DFT results

| Crystal | Space group | Case | lab value | Method | Remark | Computed band gap Eg [eV] |
|---|---|---|---|---|---|---|
| Ge2 Mo3 V3 | R32, No. 155 | - | - | HSEsol | - | 0.0 |
| As1 Ga1 Mg1 O1 | Pca2_1, No. 29 | - | - | PBE0 | - | 2.4 |
| O2 Pb1 V1 | R-3m, No. 166 | uniaxially strained by +2% along [1-100] | - | HSE06 | - | 0.0 |
| Al3 Ca1 Ru2 | P4/mmm, No. 123 | - | - | rev-vdW-DF2 | - | 0.0 |
| Ge7 Pb1 | P-4m2, No. 115 | - | - | rMS-RPBEl | - | 0.0 |
| ordered Mo0.25W0.75O2 | Pm-3m, No. 221 | - | - | HISS | - | 2.8 |
| Ge1 H3 Rb1 | R3m, No. 160 | - | - | GW (G₀W₀@r2SCAN) | - | 3.3 |
| zircon-type YVO4 | - | +3% shear deformation between [001] and [100] | unstrained YVO4 (I41/amd): band gap = 3.7 eV (host lattice of activated phosphor) | HISS+SOC | - | 5.4 |
| SrCu | R-3m | - | - | vdW-DF-C09 | - | 0.0 |
| Ra2SrCaBr8 | C2/m | +1% uniaxial strain along [010] | - | HISS | - | 5.6 |
| Al1 Ta1 | P-6m2, No. 187 | - | Al1 Ta1 (phase not stated): band gap = 0 eV (metallic, no gap) | optB88-vdW | - | 0.0 |
| Ag1 Ga2 Zn5 | I4/mmm, No. 139 | - | - | HSE03 | - | 0.0 |
| Fe4 Sc1 Ti1 | F-43m, No. 216 | - | - | r2SCAN+rVV10 | doubtful | 0.0 |
| Ag1 Au3 Zn4 | R-3m, No. 166 | - | - | HSE06 | - | 0.0 |
| Ag8 Co1 Cu1 | Cmmm, No. 65 | - | - | HSEsol | not the ground state | 0.0 |
| Ag1 Cu2 Sb1 Te4 | I-42m, No. 121 | ε_biax = +1.5% in the (110) plane | - | vdW-DF-cx | - | 0.0 |